Simulation summary

Within transition-state theory on r2SCAN+rVV10, the reaction O-H* + AlMe3 → O-AlMe2* + CH4 (AlMe3 = trimethylaluminium) at a full inhibitor layer of acetic acid (bound by AcOH + OH* → C2H3O2* + H2O; 5.4 per nm²), less one molecule per cell, on amorphous Al2O3 with 7.2 OH per nm² (1.11 nm² cell, gas at 10 Pa) (remark: not checked against measurements; an unconfirmed saddle; one patch of a glass that a learned potential made; the reference layer relaxed to a lower form; the slab has a lower form; with estimated vibrations) is found to have a log10 of net reaction events per site per second at 150 °C, disregarding competing reactions of -0.6, a log10 of net reaction events per site per second at 250 °C, disregarding competing reactions of 1.2 and a log10 of net reaction events per site per second at 350 °C, disregarding competing reactions of 0.8.
The reaction Hf(NEtMe)4 → Hf(NEtMe)3* + NEtMe* (Hf(NEtMe)4 = tetrakis(ethylmethylamido)hafnium) at a full inhibitor layer of (dimethylamino)trimethylsilane (bound by SiMe3(NMe2) → SiC5H14N* + ½ H2; 2.0 per nm²) on bare W(110) (1.48 nm² cell, gas at 10 Pa) was studied in transition-state theory on rev-vdW-DF2//r2SCAN+rVV10 (remark: not checked against measurements; its electronic state is in doubt; the inhibitors move aside, over an unknown barrier; the product can fall back, so it assumes a further step that takes 1 s; with estimated vibrations), where its log10 of net reaction events per site per second at 150 °C, disregarding competing reactions equals -29.9, its log10 of net reaction events per site per second at 250 °C, disregarding competing reactions equals -28.1 and its log10 of net reaction events per site per second at 350 °C, disregarding competing reactions equals -26.8.
The reaction Hf(NMe2)4 → C8H23HfN4* + H* (by C-H scission; Hf(NMe2)4 = tetrakis(dimethylamido)hafnium) at a full inhibitor layer of CF3COOH (bound by CF3COOH → C2O2F3* + ½ H2; 6.1 per nm²) on clean (111) facet of Cu (surface cell area 1.48 nm², p = 10 Pa) was studied in transition-state theory on rev-vdW-DF2//r2SCAN+rVV10 (remark: not checked against measurements; a higher saddle may lie on the way; a product has no bond to the surface, and might desorb; a surface atom is drawn up, over an unknown barrier; an unconfirmed saddle; the adsorbed precursor is ionized, so this holds only at about one per cell; the inhibitors move aside, over an unknown barrier; with estimated vibrations), where its log10 of net reaction events per site per second at 150 °C, disregarding competing reactions equals -34.2, its log10 of net reaction events per site per second at 250 °C, disregarding competing reactions equals -28.7 and its log10 of net reaction events per site per second at 350 °C, disregarding competing reactions equals -24.9.
Within transition-state theory on ωB97M-V//r2SCAN+rVV10, the reaction MoOF3* + H2 → MoHF3(OH)* on a-TiO2 (4.1 OH/nm²) bearing O-MoOF3* from O-H* + MoOF4 → O-MoOF3* + HF (surface cell area 1.46 nm², p = 10 Pa) (remark: not checked against measurements; one patch of a glass that a learned potential made; the product can fall back, so it assumes a further step that takes 1 s; the reference surface relaxed to a lower form; with estimated vibrations) is found to have a log10 of net reaction events per site per second at 150 °C, disregarding competing reactions of -20.9, a log10 of net reaction events per site per second at 250 °C, disregarding competing reactions of -19.1, a log10 of net reaction events per site per second at 350 °C, disregarding competing reactions of -17.9 and a log10 of net reaction events per site per second at 450 °C, disregarding competing reactions of -17.1.